Compound & Symmetry & Case & Theory & Remark & Result \\
\hline
MgHfSb & #129 & - & LDA & without LO-TO splitting & highest-frequency Γ mode without LO–TO splitting 260 cm^-1 \\
Sr3CaAl8 & P3m1 & neutral Al vacancy (site 1 of 4), 36-atom cell & r²SCAN & - & average outward movement of the atoms coordinating the defect site 0.051 Å; maximum host-atom displacement Δr$_{max}$ 0.088 Å \\
Hf3Zr5N8 & P-1 & neutral N vacancy (site 2 of 4), 32-atom cell, from the pure elements & r2SCAN+SOC & doubtful: it includes the strain energy of another functional's geometry & defect formation energy 3.52 eV \\
Sc$_4$SiPS$_2$ & #119 & (100) surface plane, 7.9 Å film & HSE06 & doubtful & electronic density of states near the Fermi level (within about 0.2 eV) 0.228 states/eV per atom \\
W$_2$MoCrC$_4$ & #189 & - & PBEsol & - & enthalpy of formation -0.06 eV atom⁻¹ \\
Mg$_4$YPt$_5$ & #123 & (110) surface plane, 9.4 Å film & PBEsol & - & surface formation energy 1.17 J/m^2 \\
Ta$_3$MoZn$_8$ & #156 & V$_{\mathrm{Zn}}^{0}$ defect (site 4 of 4), 36-atom cell & LDA & - & electronic density of states near the Fermi level (within about 0.4 eV) 0.523 states/eV per atom \\
cubic perovskite rubidium nickel fluoride & - & - & r2SCAN+rVV10 & - & maximum spin magnetic moment on a single atom 1.722 μB \\